STeW, molybdenum dopant on a tungsten site (6-fold site) in a sheet, 1 out of 12; HISS; conduction band minimum below the vacuum level: 3.59 eV
BiBr5Sr4 (100) surface (C2/m), 9.2 Å thick; LDA; conduction band minimum below the vacuum level: 2.42 eV
Cs5F4Cl (C2/m), (110) surface, 8.1 Å film; r2SCAN; conduction band minimum below the vacuum level: 0.47 eV
AlAs2B (11-20) surface (R3m), 9.2 Å thick; optB88-vdW; conduction band minimum below the vacuum level: 4.49 eV
Pb3CdSnS5 (R3m), (11-20) surface, 6.1 Å film; PBEsol; conduction band minimum below the vacuum level: 4.02 eV
CdAlSbSe (R3m), (11-20) surface, 10.8 Å film; HSE12s; conduction band minimum below the vacuum level: 3.72 eV
CrLi2NaO4 (100) surface (I-42m), 5.0 Å thick; HISS (remark: doubtful: this k-mesh is coarse for a metal); conduction band minimum below the vacuum level: 3.13 eV
LiO6ScSi2 (001) surface (C2/c), 5.0 Å thick; HISS; conduction band minimum below the vacuum level: 2.31 eV
SrCuBi (P63/mmc), (11-20) surface, 4.6 Å film; GAM; conduction band minimum below the vacuum level: 3.02 eV
BaGeNi (010) surface (Pnma), 4.2 Å thick; vdW-DF2; conduction band minimum below the vacuum level: 2.81 eV
Br6CrMgRb, (11-20) slab, thickness ≈ 10 Å; r2SCAN; conduction band minimum below the vacuum level: 5.46 eV
Br2CsIn (001) surface (C2/c), 16.7 Å thick; HSE06; conduction band minimum below the vacuum level: 1.83 eV
Cd3S2Te (10-10) surface (P63mc), 11.1 Å thick; HISS; conduction band minimum below the vacuum level: 3.99 eV
HgMg2S4Zn (100) surface (I-42m), 8.5 Å thick; HSE06; conduction band minimum below the vacuum level: 3.71 eV
AgTaO3 (P4/mbm), (100) surface, 5.5 Å film; HSE06; conduction band minimum below the vacuum level: 3.08 eV
GaInS2Se (010) surface (Cm), 7.6 Å thick; PBEsol; conduction band minimum below the vacuum level: 4.24 eV
As2Ga5N2Sb (11-20) surface (R3m), 3.7 Å thick; r2SCAN; conduction band minimum below the vacuum level: 3.57 eV
AgF6V (100) surface (C2/m), 3.9 Å thick; HSEsol+SOC; conduction band minimum below the vacuum level: 6.31 eV
AsBaF (010) surface (C2/m), 6.7 Å thick; vdW-DF3-opt1; conduction band minimum below the vacuum level: 2.40 eV
MoO6Sn2 (001) surface (P42/mnm), 4.9 Å thick; HSE06 (remark: doubtful); conduction band minimum below the vacuum level: 5.37 eV
BaO8SrW2 (100) surface (I-4m2), 11.8 Å thick; r2SCAN+rVV10; conduction band minimum below the vacuum level: 2.57 eV
Sn2Si5 (C2/m), (100) surface, 16.4 Å film, hydrogen-capped; r2SCAN+rVV10; conduction band minimum below the vacuum level: 4.04 eV
BrH3O, neutral oxygen monovacancy in a sheet, 35-site supercell; r2SCAN (remark: doubtful); conduction band minimum below the vacuum level: 1.86 eV
tetragonal BaO2 (100) surface, 3.8 Å thick; HSE12; conduction band minimum below the vacuum level: 1.13 eV